At the HSE06 ΔSCF on r2SCAN+rVV10 geometries level, a Cl atom (bonded to Hf, and to 2 Zn of the surface) of intact adsorbed HfCl4 on fluorinated wurtzite ZnO(10$\bar{1}$0) with 11.9 F per nm² (adsorbate coverage of 0.75 per nm²) (remark: its lab check passed, but had no case like this; the surface is metastable, as it has a lower form; at best metastable, as a reacted form is lower; a bond of the surface opens) shows an E$_B$(Cl 2p3/2) (adsorbate-free surface E$_{vac}$ = 0, calibrated to one experimental line) of 206.18 eV.
At the r2SCAN ΔSCF on r2SCAN+rVV10 geometries level, a Cl atom (in Cl4Ta; bonded to Ta) of the adsorbed product of the step O-H* + TaCl5 → O-TaCl4* + HCl on hydroxylated ($\bar{1}$11) surface of monoclinic ZrO$_2$ with 4.5 bridging OH groups per nm² (adsorbate coverage of 0.75 per nm²) (remark: its lab check passed, but had no case like this; the product may have lower forms) shows an E$_B$(Cl 2p3/2) (adsorbate-free surface E$_{vac}$ = 0, calibrated to one experimental line) of 203.12 eV.
At the PBEsol ΔSCF on r2SCAN+rVV10 geometries level, a Cl atom (bonded to Al, and to Hf of the surface) of intact adsorbed AlMeCl2 on monoclinic HfO$_2$($\bar{1}$11) hydroxylated to 2.3 bridged and 2.3 terminal OH groups/nm² (adsorbate coverage of 0.76 per nm²) (remark: its lab check passed, but had no case like this; a bond of the surface opens) shows an E$_B$(Cl 2p3/2) (adsorbate-free surface E$_{vac}$ = 0, calibrated to one experimental line) of 203.76 eV.
At the PBEsol ΔSCF on r2SCAN+rVV10 geometries level, a Cl atom (bonded to W, and to 2 Mo of the surface) of intact adsorbed WOCl4 on uncovered (110) face of molybdenum (adsorbate coverage of 0.89 per nm²) (remark: its lab check passed, but had no case like this; partly dissociated, with a bond stretched by over 18%; at best metastable, as a reacted form is lower) shows a BE(Cl 2p3/2) relative to the Fermi edge with single-line experimental calibration of 199.18 eV.
According to r2SCAN ΔSCF on r2SCAN+rVV10 geometries, a Cl atom (in Cl2Si; bonded to Si, and to Si of the surface) of the adsorbed product of the step SiCl3* → SiCl2* + Cl* (earlier: Si2Cl6 dissociates at its bond to SiCl3; SiCl3 = trichlorosilyl) on pristine (0001) facet of β-phase Si$_3$N$_4$ (adsorbate coverage of 0.67 per nm²) (remark: its lab check passed, but had no case like this; the surface is metastable, as it has a lower form; the product may have lower forms) has an E$_B$(Cl 2p3/2) (adsorbate-free surface E$_{vac}$ = 0, calibrated to one experimental line) of 205.85 eV.
At the HSE06 ΔSCF on r2SCAN+rVV10 geometries level, a Cl atom (in Cl3Ge; bonded to Ge; accepting an H bond from O; one of 3 alike) of reacted GeCl4 (split into Cl3Ge (on Si) and Cl (on Si)) on Si(100)-(2×1):H,OH with one of each on every dimer and all OH along the same edge of the row (adsorbate coverage of 0.85 per nm²) (remark: its lab check passed, but had no case like this; the surface is metastable, as it has a lower form; includes a rearrangement of the slab; other products may be lower) shows an E$_B$(Cl 2p3/2) (adsorbate-free surface E$_{vac}$ = 0, calibrated to one experimental line) of 203.77 eV.
At the r2SCAN ΔSCF on r2SCAN+rVV10 geometries level, a Cl atom (in CH3AlCl2; bonded to Al, and to Ti of the surface; one of 2 alike) of reacted AlMeCl2 (inserted into a surface bond) on clean C54-TiSi$_2$(001) (adsorbate coverage of 0.64 per nm²) (remark: its lab check passed, but had no case like this; the thin slab distorts; the surface is metastable, as it has a lower form; other products may be lower) shows a BE(Cl 2p3/2) relative to the Fermi edge with single-line experimental calibration of 199.20 eV.
According to r2SCAN ΔSCF on r2SCAN+rVV10 geometries, a Cl atom (bonded to Ti; Cl-Ti 2.24 Å) of intact adsorbed TiCl4 on bare a-Al$_2$O$_3$ surface (adsorbate coverage of 0.90 per nm²) (remark: its lab check passed, but had no case like this; one small patch, and a learned potential made the glass; at best metastable, as a reacted form is lower) has an E$_B$(Cl 2p3/2) (adsorbate-free surface E$_{vac}$ = 0, calibrated to one experimental line) of 204.73 eV.
According to PBEsol ΔSCF on r2SCAN+rVV10 geometries, a Cl atom (bonded to 3 Ru of the surface) of the adsorbed product of the step SiCl4 → SiCl3* + Cl* on bare Ru(0001) (coverage 0.99 per nm²) (remark: its lab check passed, but had no case like this; the product may have lower forms) has a BE(Cl 2p3/2) relative to the Fermi edge with single-line experimental calibration of 198.98 eV.
At the RPBE ΔSCF on r2SCAN+rVV10 geometries level, a Cl atom (in Cl2Ga; bonded to Ga, and to Ir of the surface) of reacted GaCl3 (split into Cl2Ga (on Ir) and Cl (on Ir)) on Ir(111), with a quarter layer of O in fcc hollows (2×2) (coverage 0.98 per nm²) (remark: its lab check passed, but had no case like this; other products may be lower) shows a BE(Cl 2p3/2) relative to the Fermi edge with single-line experimental calibration of 198.14 eV.
According to HSE06 ΔSCF on r2SCAN+rVV10 geometries, a Cl atom (bonded to Si) of intact adsorbed SiHCl3 on clean anatase TiO$_2$(101) (adsorbate coverage of 0.86 per nm²) (remark: its lab check passed, but had no case like this; at best metastable, as a reacted form is lower) has an E$_B$(Cl 2p3/2) (adsorbate-free surface E$_{vac}$ = 0, calibrated to one experimental line) of 206.19 eV.
At the HSE06 ΔSCF on r2SCAN+rVV10 geometries level, a Cl atom (bonded to Hf) of intact adsorbed HfCl4 on bare hexagonal La2O3(0001) (coverage 0.83 per nm²) (remark: its lab check passed, but had no case like this; a little less sure, as it converged slowly) shows an E$_B$(Cl 2p3/2) (adsorbate-free surface E$_{vac}$ = 0, calibrated to one experimental line) of 203.37 eV.